derived from HSE06, and from the study of self-trapping (r2SCAN, with the carrier's self-interaction removed), with any spin-orbit correction gives SrCa3La2Sb2O12 (space group P1) a theoretical band gap (including any spin-orbit correction) minus the self-trapped electron level depth of 3.50 eV.

band alignment in G0W0 (on r2SCAN's bands) predicts that the (10-1) surface of α-Hf2O(PO4)2 (space group C2/m) has a G0W0 ionization potential of the most stable surface of 9.16 eV and an EA (G0W0, most stable surface) of 1.08 eV.